Simulation summary

elemental silicon-I, Ni at a substitutional site (Ni(Si)), charge -2, spin 1, about C3v symmetry, nucleus: Si with 1 Ni at 2.26 Å and 3 Si at 2.35 to 2.37 Å, 2.26 Å from the atom with the most spin, mean of 3 alike by r2SCAN on HSE06 geometries (remark: the isotropic part lacks core polarization) => isotropic ²⁹Si hyperfine coupling a -67.9 MHz, axial ²⁹Si hyperfine coupling b (A∥ = a + 2b) -7.34 MHz